single Li atom on freestanding pristine monolayer InSe / rev-vdW-DF2 on r2SCAN+rVV10 geometries (remark: not checked against measurements) / through-plane migration barrier across the sheet from the landing site 1.10 eV
Cr adatom on free-standing graphene with a divacancy having 4 edge C atoms substituted by O / HSE06+rVV10 on r2SCAN+rVV10 geometries (remark: not checked against measurements; may not be converged; assumes that the spin changes freely; leaving the opening costs more) / through-plane migration barrier across the sheet from the landing site 0.13 eV / energy barrier for passing through the monolayer from its lowest-energy site 0.72 eV